Tl3Ho2PuS6 in C2/m by r2SCAN+rVV10 → conduction-band density-of-states effective mass 14 m_0, effective conduction band density of states (300 K) 1.3e+21 per cm³, spacing of the two lowest conduction bands in the spin channel of the CBM 0.06 eV, DOS effective mass m*_DOS (holes) 17 m_0, effective DOS N_v (T = 300 K) 1.7e+21 per cm³, E(VB) − E(VB−1) in the spin channel of the valence-band maximum 0.00 eV